Computed values

Task: estimate the RPBE on r2SCAN geometries result for the recoil ejection of Mo from the surface of initially adsorbate-free Mo(110) slab with N added at an areal density of 1.2 nm⁻² (kick along the outward normal to Mo, 10 Mo-Mo and 1 Mo-N bonds to the surface, 1.10 Å below the highest atom, 0.84 nm² cell at 0 K) (remark: the same calculation in r2SCAN missed its lab check on differences between elements' cohesive energies).
Answer: frozen-atom removal energy (to take neutral Mo far away with every atom frozen) 6.86 eV

Task: estimate the DFT-PBEsol result for the band of the Si-O stretch of OH bonded to Si (mixed with the bend of OH bonded to Si; motion of the slab's own bonds; the lower in wavenumber of 2 such; 2 modes per cell) at the reacting site after the step O-HfBr3* + H2O → O-HfBr2(OH)* + HBr (earlier: HfBr4 binds at O-H and loses Br as HBr) on α-cristobalite SiO2(101) surface with 4.9 single silanol groups per nm² (A_cell = 1.6 nm²) (remark: such values missed their lab check in r2SCAN+rVV10; the product may have lower forms).
Answer: harmonic wavenumber (intensity-weighted mean) 887 cm-1

Q: What does a mean-field microkinetic model on RPBE//rev-vdW-DF2 (worse than guessing on published processes) give for three-step thermal ALD of Ni2Al3 with Ni(CO)4, AlI3 and H2 pulses, in that order, on Al-terminated Ni2Al3(10-11) (doses: 10 Pa for 2 s then 100 Pa for 10 s then 100 Pa for 10 s, with 5 s purges) (remark: this model missed its lab check; growth from the precursor alone may be false; the model has no sink for the precursor's carbon, so any that stays limits growth; self-limited growth, off the film's composition)?
A: The net Al growth per cycle (400 °C) is 0.12 atoms/nm² and the net Ni growth per cycle (400 °C) is 0.17 atoms/nm².

Task: estimate the binary-encounter-Bethe (BEB) theory on G0W0 levels//ωB97X-D3(BJ) result for gaseous InMe(NMe3) (name: methyl(trimethylamine)indium) (remark: not checked against measurements).
Answer: total electron-impact ionization cross section at 8 eV 0.529 Å², total electron-impact ionization cross section at 10 eV 1.41 Å², total electron-impact ionization cross section at 12 eV 2.37 Å², total electron-impact ionization cross section at 15 eV 4.44 Å², total electron-impact ionization cross section at 20 eV 8.60 Å² and total electron-impact ionization cross section at 30 eV 14.6 Å²

Task: estimate the G0W0@ωB97X-D3(BJ)//ωB97X-D3(BJ) result for gaseous Ir(PF3)2 (name: bis(trifluorophosphine)iridium) (remark: not checked against measurements).
Answer: binding energy of occupied level 1 (counted from the highest, with levels of like energy grouped) 8.0 eV, binding energy of occupied level 2 (counted from the highest, with levels of like energy grouped) 8.3 eV, binding energy of occupied level 3 (counted from the highest, with levels of like energy grouped) 8.5 eV, binding energy of occupied level 4 (counted from the highest, with levels of like energy grouped) 9.4 eV, binding energy of occupied level 5 (counted from the highest, with levels of like energy grouped) 9.6 eV and binding energy of occupied level 6 (counted from the highest, with levels of like energy grouped) 9.8 eV

Q: What does r2SCAN ΔSCF on r2SCAN+rVV10 geometries give for a C atom (in C4H10AlO; bonded to 3 H and C; one of 2 alike) of the adsorbed product of the step O-H* + AlMe2(OiPr) → O-AlMe(OiPr)* + CH4 on hydroxylated anatase TiO2(001) surface (4.7 terminal OH/nm²) (at a coverage of 0.78/nm²) (remark: not checked against measurements; the real surface's full reconstruction is left out; the product may have lower forms)?
A: The core-level C 1s binding-energy shift (relative to C bonded to 3 H and C in gaseous AlMe2(OiPr)) is -0.35 eV, the initial-state part of the C 1s shift (relative to C bonded to 3 H and C in gaseous AlMe2(OiPr)) is 0.52 eV and the final-state (screening) part of the C 1s shift (relative to C bonded to 3 H and C in gaseous AlMe2(OiPr)) is -0.87 eV.

Q: What does HSE06 ΔSCF on r2SCAN+rVV10 geometries give for an O atom (bonded to C; O-C 1.14 Å; one of 2 alike) of intact adsorbed dicobalt hexacarbonyl tert-butylacetylene on clean β-Si3N4(0001) surface (at a coverage of 0.67/nm²) (remark: not checked against measurements; the surface is metastable, as it has a lower form; partly dissociated, with a bond stretched by over 18%; at best metastable, as a reacted form is lower; a bond of the surface opens; less sure, as electrons probably drifted into a level that the hole pulls down)?
A: The core-level O 1s binding-energy shift (relative to O bonded to C in gaseous CCTBA) is -0.35 eV.

Task: estimate the ωB97M-V/SMD//B3LYP-D4 with 12 explicit outer waters result for H3SiO4⁻ binding to [Mn(H2O)6]³⁺ in water (giving [Mn(H3SiO4)(H2O)5]²⁺ + H2O) (ligand, in any protonation state: silicate) (remark: this method missed its lab check; the method's mean absolute error on like measurements is 2.5 log units).
Answer: log10 of the binding constant at 25 °C 13.0 and standard Gibbs energy of reaction at 25 °C -74.3 kJ/mol

Q: What does DFT-r2SCAN give for a Zn atom (with a share of the trapped electrons; neighbours O at 2.00, 2.01 and 2.03 Å; nearest metal Zn at 2.53 Å; 4.54 Å from the defect) at interstitial H (charge -1; as a hydroxyl; nearest metals Zn at 2.4 Å, Ga at 2.6 Å, Zn at 2.6 Å, Ga at 2.6 Å and Zn at 3.0 Å) in amorphous ternary oxide containing gallium and zinc in a mole ratio of 1 to 2 (remark: a learned potential made the glass; metals trap two of the electrons, and in HSE06 such forms are almost never as stable as charge +1)?
A: The gain of s electrons in the atom's sphere (relative to the same atom without the defect) is 0.07.

Task: estimate the LAK on r2SCAN geometries result for Pb-substituted 4H-SiC (P63mc, dopant concentration 7.6×10²⁰ cm⁻³, 1.56% of C positions) (charge-neutral periodic doping, hexagonal site bonded to 4 silicon atoms, cell fixed to the undoped r2SCAN lattice, dopant site symmetry 3m, no spin-orbit interaction) (remark: not checked against measurements; another form is close in energy, and other methods may prefer it).
Answer: shift on doping of the lowest level into which the valence band edge splits -0.133 eV, spectral weight of the lowest level into which the valence band edge splits 83 %, shift on doping of the second-lowest level into which the valence band edge splits 1.217 eV and spectral weight of the second-lowest level into which the valence band edge splits 12 %

Q: What does rev-vdW-DF2 give for the AlH(CH3)2* → Al(CH3)2* + H* step on a NiAl(110) slab with Al/Ni termination and 2.4 acac per nm² already adsorbed (1.64 nm² cell, acac: acetylacetonate) (remark: this method missed its lab check on clean surfaces' barriers; the clean surface's cell may differ in width)?
A: The energy of the transition state less that on the clean surface, both relative to the gas is 0.14 eV.

Q: What does rev-vdW-DF2//r2SCAN+rVV10 give for the reaction HF(g) → F(surface) + 1/2 H2(g) on initially bare Ru(10-10), after adsorbing 8.7 F per nm² (0.92 nm² cell) (remark: r2SCAN+rVV10 missed its lab check; its electronic state is in doubt; r2SCAN+rVV10's magnetism here may be an artefact)?
A: The mean reaction energy (from zero up to this coverage) is -0.43 eV.